DFT results

When tetragonal Pb2HfTiO6 in #107 (at a pressure of 5 GPa) is calculated with r²SCAN (remark: doubtful), the effective mass of electrons is 0.91 mₑ.

We ran r²SCAN+rVV10 on monoclinic TiSi2O6 in #5 (remark: doubtful) and found that its effective mass of electrons is 7.51 mₑ.

When hexagonal MgZnO2 in #187 is calculated with GGA-PBEsol, the effective mass of electrons is 0.24 mₑ.

When tetragonal CSi5N8 in #82 is calculated with GFN1-xTB (tight binding), the effective mass of electrons is 1.00 mₑ.